First-principles data

Crystal	Symmetry	Case	Functional	E_surf [J m⁻²]
(100)-oriented tetragonal Co3V surface	I4/mmm	thickness t = 6.9 Å	MEAM (force field)	2.4